First-principles data

Crystal & Symmetry & System & Functional & Remark & γ$_{surf}$ [J m⁻²] \\
\hline
vacancy-ordered double perovskite cesium tin(IV) bromide & - & (111)-oriented surface, film thickness 6.2 Å & MACE-MPA-0 (machine-learned potential) & - & 0.1 \\
ramsdellite manganese(IV) oxide & - & (001)-oriented surface, film thickness 4.6 Å & PET-OMat-S (machine-learned potential) & not the ground state & 0.7 \\
Co$_2$Fe$_3$ & #69 & (010)-oriented surface, film thickness 7.9 Å & EAM (force field) & - & 1.7 \\
monoclinic HfO2 & P21/c & (010) surface, 7.7 Å film & PBEsol & - & 2.7 \\